- low-density amorphous InGaZnO4 (4.75 g/cm³), O atom (of a hydroxyl; neighbours Zn at 2.09 Å (which has 4 O), Zn at 2.11 Å (4 O), In at 2.26 Å (6 O); H at 0.975 Å; 0.98 Å from the defect) at interstitial H (charge +1; as a hydroxyl; nearest metals Zn at 2.4 Å, In at 2.5 Å, Zn at 2.6 Å, Ga at 3.3 Å and Ga at 3.7 Å), 1 eV broadening, energy scale calibrated to ZnO's measured peak: r2SCAN with half a core hole (remark: not checked against measurements; a learned potential made the glass) peak cross-section of the O K-edge absorption (1st of 2 peaks) 1.39 Mb, peak cross-section of the O K-edge absorption (2nd of 2 peaks) 0.85 Mb